crystal  case  functional  remark  result
amorphous In-Ga-Zn oxide (In:Ga:Zn = 1:1:2)  Zn atom (bonded to 4 O; 3.11 Å from the defect) at interstitial H (charge -1; as a hydroxyl; nearest metals Ga at 2.5 Å, In at 2.7 Å, Ga at 2.8 Å, In at 3.0 Å and Zn at 3.1 Å)  LAK on r2SCAN geometries  such values missed their lab check; a learned potential made the glass; the structure isn't a minimum in HSE06; metals trap two of the electrons, and in HSE06 such forms are almost never as stable as charge +1; includes a lasting rearrangement of the glass  electric quadrupole interaction constant C_Q(⁶⁷Zn) -13.8 MHz
amorphous In-Al-Zn oxide (In:Al:Zn = 3:1:2)  -  DFT-HSE06  a learned potential made the glass; not checked against measurements  In contribution to the VBM 3 %; Al contribution to the VBM 0 %; Zn contribution to the VBM 12 %; O contribution to the VBM 85 %